Calculated properties

Rh4Zn3Si [I4/mmm] by r2SCAN => unscreened free-electron (Drude) plasma energy 5.93 eV, lowest unscreened intraband plasma energy over electric-field directions 5.86 eV, lowest plasmon excitation energy 19.34 eV, solar-weighted absorptance of an optically thick sample 43 %, visible transmittance T_vis at a film thickness of 10 nm 26 %, width of the photon-energy range with hyperbolic dispersion 0.00 eV
KCaMoF6 [No. 163] by r2SCAN+U => m_e* (DOS) 0.39 m_e, 300 K effective density of conduction-band states N_C 6e+18 cm⁻³, energy separation to the next conduction band of the same spin 0.79 eV, energy offset to the CBM of the other spin channel 0.21 eV, DOS effective mass m*_DOS (holes) 24 m_e, effective density of states for holes at room temperature 2.9e+21 cm⁻³
Ag2SnTe2Se [No. 36] by r2SCAN+rVV10 shifted to the HSE06 gap => refractive index n_a at 589 nm 3.17, index of refraction along b at a wavelength of 589 nm 2.94, index of refraction along c at a wavelength of 589 nm 3.55
AgSBr [No. 12] by r2SCAN+rVV10 => formation energy from the elements -0.24 eV atom⁻¹